Computed values

monoclinic CaPa₂Se₆ in C2/m was studied in r2SCAN+rVV10, where its formation energy from the elements equals -1.62 eV/atom.
Within r2SCAN, Zr4Zn2In5 in P2/m is found to have a formation energy from the elements of -0.39 eV/atom.